Compound, Space group, Functional, Mean density of states in a window of roughly ±0.2 eV centred on EF [states/eV per atom], Spin polarisation in the vicinity of the Fermi level [%], Largest atomic spin magnetic moment [μB]
RuCo8Ni, P3m1, DFT (PBE), 0.915, -48.94, 1.762